Computed values

[PET-OMat-S (machine-learned potential)] In5NAs4 in I4/mmm: frequency of the lowest Γ-point optical mode (negative values denote imaginary frequencies) = -224.6 cm⁻¹
[LDA] tetragonal Ru2RhAl in No. 123: frequency of the lowest Γ-point optical mode (negative values denote imaginary frequencies) = -85.52 cm⁻¹